Crystal; Symmetry; Theory; Average volume per atom [Å3/atom]
TiPdPt6; #123; DFT-r2SCAN; 15.1